Calculated properties

With MN15, we obtain for ordered In2SnTe0.5S0.5 (I-4) (keeping the Ga4Sn2TeS lattice) a computed bandgap energy of 2.2 eV. Calculations on Al3CuZn2Sm6 (Cmmm) with hybrid DFT (HSE06) yield a computed bandgap energy of 0.0 eV. Calculations on ordered Ta0.75Nb0.25NiGa (P-43m) with hybrid DFT (HSE06) yield a computed bandgap energy of 0.4 eV. Calculations on Zn2SnCs2Te4 (C2/m) with DFT-PBEsol yield a computed bandgap energy of 0.4 eV.